formula  symmetry  case  method  ΔE_f [eV per atom]
vanadium manganese silicide VMnSi  P-62m, No. 189  -  r2SCAN meta-GGA  -0.44
BiOS  P4/nmm, No. 129  -  r2SCAN+rVV10  -0.67
chromium vanadium oxide CrV2O7  I-4m2, No. 119  -  r2SCAN meta-GGA  -2.24
La3Ag3Al2 intermetallic  Cmcm, No. 63  -  r2SCAN meta-GGA  -0.35
CoB2O4  C2/c  -  r2SCAN+U  -2.27
Zr6O6N2Se2S  P-3m1, No. 164  -  r2SCAN+rVV10  -2.83
Sr3Co2O5Br2  Cmce, No. 64  -  HSE06+D3  -2.22
palladium sulfide Pd6S  P-31c, No. 163  -  r2SCAN meta-GGA  -0.15
Co3Sn7 intermetallic  Im-3m, No. 229  -  r2SCAN meta-GGA  0.12
AgBi3  P-3m1  -  r2SCAN+rVV10  0.03
VPd5 intermetallic  Cmmm, No. 65  -  r2SCAN meta-GGA  -0.22
MgZrN2  Pmmn  -  r2SCAN meta-GGA  -1.60
Ga5Ge2Bi  P2_1/c, No. 14  -  r2SCAN meta-GGA  0.05
V3In2Sn5 intermetallic  P-1, No. 2  -  r2SCAN meta-GGA  -0.05
scandium nitride Sc7N  P-3m1, No. 164  -  r2SCAN meta-GGA  -0.54
LiFeAlH6  P312  -  r2SCAN meta-GGA  -0.19
MgVBe2 intermetallic  Pmm2, No. 25  -  r2SCAN meta-GGA  -0.14
scandium iron silicide Sc2Fe3Si3  Cmcm, No. 63  -  r2SCAN meta-GGA  -0.36
Nb4F7  Cmmm  no spin  r2SCAN meta-GGA  -2.56
WBi intermetallic  P4/nmm, No. 129  -  r2SCAN+rVV10  0.31
CoMoSe4  Cm  -  r2SCAN+rVV10  -0.49
mercury nickel oxide HgNiO3  R-3c, No. 167  -  r2SCAN meta-GGA  -0.47
strontium tin niobium nitride SrSnNbN3  Cc, No. 9  -  r2SCAN meta-GGA  -0.81
barium strontium yttrium sulfide BaSrY2S5  P2_1/m, No. 11  -  r2SCAN meta-GGA  -2.46
palladium zirconium fluoride PdZrF8  P2_1/c, No. 14  -  r2SCAN+rVV10  -2.66
Ta2V6Fe4Ru12ZnGe7  F-43m, No. 216  -  r2SCAN meta-GGA  -0.33
barium technetium oxide BaTcO3  Pm-3m, No. 221  -  r2SCAN meta-GGA  -2.41
ErNi2ScO5  Cmc21  -  r2SCAN+U  -2.73
BeInAl2SiN5  Cc  -  HSE06 hybrid DFT  -1.04
MgAl2SbAsSe4  P3m1, No. 156  -  vdW-DF3-opt2  -0.66
yttrium zinc ruthenium oxide Y2ZnRuO6  P2_1, No. 4  -  r2SCAN meta-GGA  -2.59
KHg4SbTe3  P-43m, No. 215  -  r2SCAN+rVV10  -0.22